Q: What does PBEsol on HSE06 geometries give for a magnesium-for-aluminum substitution next to a magnesium-for-aluminum substitution in wurtzite AlN (space group P6_3mc) (charge +1, spin 3/2, about C1 symmetry, nucleus: Al with 4 N at 1.86 to 1.91 Å, 3.74 Å from the atom with the most spin) (remark: not a gapped ground state in this method)?
A: The ²⁷Al nuclear quadrupole coupling constant (NQCC) is 3.63 MHz and the Voronoi atomic spin population ρ is 0.002 electrons.

Task: estimate the harmonic transition-state theory on r2SCAN+rVV10//rev-vdW-DF2 result for the reaction Ti(N(CH3)2)3(Cp)* + H* → Ti(N(CH3)2)3* + CpH* on Si-terminated C54-TiSi2(111) precovered with 13.2 H per nm² (1.82 nm² cell) (remark: the same calculation in rev-vdW-DF2 missed its lab check on clean surfaces' barriers; the surface itself rearranges; the layer rearranges into a lower form than its reference; the layer has a lower arrangement that the search missed; the search may have missed a lower arrangement of the layer; may include a further rebuilding of the surface; the barrier may be too low, as DFT didn't follow the whole path; only an estimate, as no saddle converged; may be too fast, as any rise to the separated fragments isn't counted).
Answer: log10 of the forward rate constant in site⁻¹ s⁻¹ at 200 °C and unit coverages -3.6, log10 of the forward rate constant in site⁻¹ s⁻¹ at 300 °C and unit coverages -0.7 and log10 of the forward rate constant in site⁻¹ s⁻¹ at 400 °C and unit coverages 1.2

Task: estimate the LAK on r2SCAN geometries result for W-substituted Zn2SnO4 (P4122) (3.12% Zn-site substitution, [W] = 7.7×10²⁰ cm⁻³) (periodic array of neutral dopants, site beside 6 O, at the undoped r2SCAN lattice, site symmetry 2, no spin-orbit coupling) (remark: not checked against measurements).
Answer: Fermi energy measured from the bottom of the conduction band 0.901 eV

Task: estimate the rev-vdW-DF2 result for Si2Cl6 adsorbed on the PF3-precovered (3.4 nm⁻²), Co/Si-terminated CoSi(100) surface (1.17 nm² cell).
Answer: net QTAIM charge on the adsorbate -0.60 e, work function change upon adsorption, ΔΦ 0.36 eV and highest harmonic vibrational frequency of the adsorbate 560 1/cm

Task: estimate the HSE result for Ga on Si's site next to interstitial Cu in alpha-quartz SiO2 (space group P3221) (charge +1, spin 1/2, about C1 symmetry, nucleus: Ga with 4 O at 1.74 to 1.91 Å, part of the defect, 2.8 Å from the atom with the most spin) (remark: the isotropic part lacks core polarization).
Answer: isotropic hyperfine parameter a(⁶⁹Ga) -11.8 MHz and ⁶⁹Ga anisotropic hyperfine parameter b (A∥ = a + 2b) 0.52 MHz

Q: What does harmonic transition-state theory on optB88-vdW//rev-vdW-DF2 give for the reaction AlH(CH3)2* → AlH(CH3)* + CH3* on Al/Ni-terminated NiAl(110) precovered with 3.0 Me-amd per nm² (1.64 nm² cell, Me-amd: N,N'-dimethylacetamidinate) (remark: the same calculation in rev-vdW-DF2 missed its lab check on clean surfaces' barriers; the barrier may be too high, as the path starts above the reactants' lowest state; the layer rearranges into a higher form than its reference, and a lower one may exist)?
A: The lg(k_fwd/s⁻¹) at 200 °C is 4.9, the lg(k_fwd/s⁻¹) at 300 °C is 6.1, the lg(k_fwd/s⁻¹) at 400 °C is 7.0, the 300 °C reverse rate constant per site at unit coverages, log10(k/s⁻¹) is 4.5 and the log10 of the reactive sticking probability at 300 °C, assuming no blocking by the layer is -5.3.

Q: What does r²SCAN give for P in place of Al at the Al3Sc(111)/AlN(000-1) (wurtzite, N-terminated) coincidence interface (one solute atom per 1.16 nm², matched at 4:13 surface cells, rotated by 13.9°, AlN strained by 3.2% and 3.2%) (remark: not checked against measurements; an idealized interface, with no sites tried inside the AlN; the fracture surfaces are metastable; the conductor would break within itself first)?
A: The free surface segregation energy, bulk Al3Sc substitutional site → Al3Sc fracture surface (negative when surface-bound) is -2.04 eV.

Q: What does r²SCAN give for a vanadium-for-silicon substitution next to a native carbon interstitial in 4H-SiC (4H polytype, charge -1, on the Si site with 4 C at 1.88 to 1.89 Å and the C site with 4 Si at 1.89 Å, atom: V with 5 C at 1.63 to 2.47 Å, part of the defect)?
A: The ground-state partial charge on vanadium from Bader analysis is 1.40 e.

Task: estimate the PBEsol on rescaled r2SCAN geometries result for the Cu-H pair (Cu on Ru's site and interstitial H) in Ru (space group P63/mmc) (96-site supercell, 4.27 Å apart, sharing 1 host neighbour, H beside 6 Ru) (remark: not checked against measurements).
Answer: E_b (positive if bound) -0.006 eV

Q: What does rev-vdW-DF2 give for HCHO* → CH2* + O* on Rh(111) precovered with 3.0 CH2CHCH2/nm² (1.01 nm² cell)?
A: The C–O distance in the transition state, breaking bond is 2.13 Å, the magnitude of the TS imaginary frequency with the slab atoms held fixed is 376 1/cm, the net atomic Bader charges summed over the adsorbate in the transition state is -0.76 e and the ZPE correction to the forward barrier is -0.08 eV.

Task: estimate the CCSD(T)//ωB97X-D3(BJ) result for gaseous SiF2(NHtBu) (name: (tert-butylamido)difluorosilicon) (remark: not checked against measurements).
Answer: vertical IE 8.23 eV, adiabatic ionization energy 7.00 eV, E(neutral) − E(anion) with both at the neutral equilibrium geometry 0.90 eV, adiabatic electron affinity EA_ad 1.77 eV and vertical detachment energy of the anion 2.62 eV

Q: What does RPBE//r2SCAN+rVV10 give for the etch step H(g) → H (on the site's neighbour Ge), with the surface's Ge-Ge parted (the first reaction of H• near the Ge-Ge back bond of (*Ge)2GeF2; once the site has reacted with 1 F2) on Ge(111) surface with each topmost Ge atom bonded to one F atom (1.25 nm² cell) (remark: not checked against measurements; an adsorbed atom starts beneath the surface)?
A: The energy of reaction (infinitely separated reactants to product) is -1.50 eV.